Simulation summary

compound & system & method & remark & energy of the heaped or upright form less the flat-lying form [eV] \\
\hline
5-atom Zn cluster on the unpassivated (001) surface of β-Mo2N-type tetragonal W2N & unreacted with the surface & r²SCAN+rVV10 & this method missed its lab check; the program warned about an electronic state; the slab's magnetism may be an artefact; the surface is metastable, as it has a lower form & 1.80 \\
a 6-atom Zn cluster on monolayer 1T-PtSe2 & unreacted with the surface & GGA-PBEsol & the same calculation in r2SCAN+rVV10 missed its lab check; a larger cell may hold a lower, longer shape; the flat form isn't level & 0.29 \\
6-atom rhenium cluster on an unsupported MoS2 monolayer with one out of 16 upper-layer S atoms missing & unreacted with the surface & r²SCAN+rVV10 & this method missed its lab check; the flat form isn't level & -1.69 \\
Bi_6 on clean TiC(100) & unreacted with the surface & r²SCAN+rVV10 & this method missed its lab check; a larger cell may hold a lower, longer shape & 0.86 \\
Ni_5 on clean TaC(100) & unreacted with the surface & RPBE & the same calculation in r2SCAN+rVV10 missed its lab check & -0.02 \\
cluster of 5 In atoms on Rh(111) & unreacted with the surface & RPBE & the same calculation in r2SCAN+rVV10 missed its lab check; the program warned about an electronic state & 0.84 \\
a 5-atom Ru cluster on β-Si3N4(10-10) with 4.5 NH2 and 4.5 NH per nm² & unreacted with the surface & r²SCAN+rVV10 & this method missed its lab check; may include a change of the surface itself; an atom lies within the surface; rests on an intact structure that is metastable against reacting with the surface; the flat form isn't level & -1.53 \\
5-atom indium cluster supported on monolayer SnS2 in the 1T phase & unreacted with the surface & GGA-PBEsol & the same calculation in r2SCAN+rVV10 missed its lab check & 0.09 \\